First-principles data

With r2SCAN+rVV10, we obtain for the band of the bend of OH bonded to Si (mixed with the rock of CH3 bonded to Si; 2 modes per cell) on α-cristobalite SiO2(101) with OSi(CH3)3 and OH surface densities of 2.4 and 2.4 nm⁻², respectively (A_cell = 1.6 nm²) (remark: not checked against measurements; one of several forms of this termination; less sure, as it couples to atoms that were held) an infrared intensity (per cell, field normal to the surface) of 29 km/mol.